Formula	Space group	Case	Functional	Result
NaNCO	R-3	external pressure of 4 GPa	PBEsol	lowest optical phonon at the zone centre (negative if imaginary) 43.71 cm⁻¹; mean electronic relative permittivity 2.297; long-wavelength refractive index (mean over directions) 1.516; birefringence (extraordinary less ordinary index) 0.295
Nb2P3	P-6m2	-	r2SCAN	density of states within about 0.2 eV of the Fermi level 0.712 states/eV per atom; Drude plasma energy (mean over directions) 3.032 eV; Drude plasma energy (in the basal plane) 3.213 eV; Drude plasma energy (along c) 2.633 eV; resistivity times mean free path, ρλ (mean over directions) 17.89 10⁻¹⁶ Ω m²; resistivity times mean free path, ρλ (in the basal plane) 15.93 10⁻¹⁶ Ω m²
K6O2S	P-31m	external pressure of 3 GPa	LDA	lowest optical phonon at the zone centre (negative if imaginary) -60.13 cm⁻¹
L21 MnPd2In	-	external pressure of 10 GPa	PET-OMat-S (machine-learned potential)	lowest optical phonon at the zone centre (negative if imaginary) 129.8 cm⁻¹